{"formula": "Si(100)(2×1) with 0.5 ML OH and 0.5 ML H paired on each dimer, with OH confined to one side of the row", "case": "surface O atom (bonded to H, and to Si of the adsorbate; donating an H bond to O; 1.8 Å above the adsorbate-free surface's top heavy atom) beside reacted SiHCl3 (split into Cl2H2OSi (with OH from the slab, with no bond to the surface) and Cl (on Si)), coverage 0.85 × 10¹⁴ cm⁻²", "xc": "HSE06 ΔSCF on r2SCAN+rVV10 geometries", "remark": "its lab check passed, but had no case like this; other products may be lower", "core-level O 1s binding energy (from the vacuum level of the adsorbate-free surface, calibrated to one measured line) [eV]": 536.77}
{"formula": "hydroxylated rutile SnO2(110), with 4.7 terminal OH and 4.7 bridging OH per nm², after replacing 2.3 OH per nm² by Cl", "case": "reaction OH(surface) + HCl(g) → Cl(surface) + H2O(g), 1.29 nm² supercell", "xc": "r2SCAN+rVV10", "remark": "not checked against measurements; sensitive to the slab's thickness", "mean reaction energy (from zero up to this coverage) [eV]": -0.35, "mean reaction energy (from 0.8 per nm² up to this coverage) [eV]": -0.33}
{"formula": "surface dissociation step AlCl₂I* + * → AlClI* + Cl* on Al/Ir-terminated IrAl(110)", "xc": "harmonic transition-state theory on r2SCAN+rVV10//rev-vdW-DF2", "remark": "the same calculation in rev-vdW-DF2 missed its lab check on barriers; the saddle has no imaginary mode on a rigid slab; the saddle is mainly another motion than the bond's breaking", "log10 of the forward rate constant in s⁻¹ (200 °C)": 8.0, "log10 of the forward rate constant in s⁻¹ (300 °C)": 8.8, "log10 of the forward rate constant in s⁻¹ (400 °C)": 9.3, "log10 of the backward rate constant in s⁻¹ (300 °C, per site at unit coverages)": 11.8, "log10 of the reaction probability per collision from the gas (300 °C)": 0.0}
{"formula": "a 5-layer stack of BN in Ab Ba Ab Ba Ab stacking", "case": "sites lettered from the bottom, anions in capitals", "xc": "rev-vdW-DF2", "remark": "not checked against measurements", "lattice constant (fixed at the lone layer's) [Å]": 2.509, "interlayer binding energy (per interface) [meV/Å²]": 21.18, "electrostatic potential step (vacuum above minus below) [mV]": 0.0, "out-of-plane 2D polarization (positive upward) [pC/m]": 0.000}
{"formula": "2H-AlN", "case": "Pᵢ, defect charge of -1", "xc": "r2SCAN + T-matrix", "remark": "not checked against measurements; the defect's scattering is probably a little low; a weak resonance can come from the cell's size", "resonant phonon-scattering frequency [THz]": 2.7}
{"formula": "InGaZnO₄ quenched into the amorphous state at 3 K ps⁻¹", "case": "Ga atom (bonded to 4 O; 3.44 Å from the defect) at an O vacancy (charge 0; the missing O was bonded to 1 Ga and 3 Zn; nearest metals Ga at 1.6 Å, Zn at 1.8 Å, Zn at 1.8 Å, Zn at 3.1 Å and Ga at 3.4 Å)", "xc": "DFT (r2SCAN)", "remark": "not checked against measurements; a learned potential made the glass; with the core hole its sign may differ", "initial-state Ga 1s binding-energy shift (relative to its element's mean in the defect-free film) [eV]": 0.16, "initial-state Ga 1s binding-energy shift (relative to the same atom without the defect) [eV]": 0.02}
{"formula": "the gas-phase dissociative ionization e⁻ + HfCl3(OH) → HfCl3⁺ + OH + 2 e⁻", "xc": "PBE0-D3(BJ)//ωB97X-D3(BJ)", "remark": "not checked against measurements", "thermochemical threshold energy at 0 K [eV]": 13.38}
{"formula": "alpha-GaN", "case": "Li_Ga, charge +1, spin 3/2, about Cs symmetry, nucleus: Ga with 4 N at 1.92 to 1.95 Å, 1.95 Å from the atom with the most spin, mean of 4 alike", "xc": "hybrid DFT (HSE06)", "remark": "a lower, rearranged state exists; the ground state is unsure; the isotropic part lacks core polarization", "isotropic ⁶⁹Ga hyperfine coupling a [MHz]": -35.8, "axial ⁶⁹Ga hyperfine coupling b (A∥ = a + 2b) [MHz]": 0.70}